First-principles data

Formula & Symmetry & Case & Method & Electron band mass [m₀] \\
\hline
Mo4SSe7 & Pm & +1.5% biaxial strain in the (001) plane & rev-vdW-DF2 & 0.74 \\